Simulation summary

compound & symmetry & case & method & electronic DOS in a window of about ±0.4 eV centered on the Fermi energy [states/eV per atom] \\
\hline
Pd$_{14}$CuBi intermetallic & Amm2 & Bi$_{\mathrm{Pd}}^{×}$ center (site 7 of 7), 32 atoms per supercell & DFT-HSE06 & 0.800 \\
Ag$_4$Sr$_2$SbAs$_3$ & C222 & - & DFT (LDA) & 0.250 \\